Calculated properties

At the HSE level, Sr2InOsO6 [P21/c, no. 14] shows a computed least direct gap of 2.54 eV.
At the HSEsol level, CsHgSe [Cm, no. 8] shows a computed least direct gap of 2.94 eV, a computed band gap with spin-orbit coupling of 2.61 eV, a density of 5.48 g/cm³ and an energy above competing phases of 76 meV/atom.
According to r²SCAN, Pb2CuF6 [Cmcm, no. 63] has a computed least direct gap of 0.94 eV.
At the HSE level, CaSiB2O6 [P1, no. 1] shows a computed least direct gap of 7.20 eV.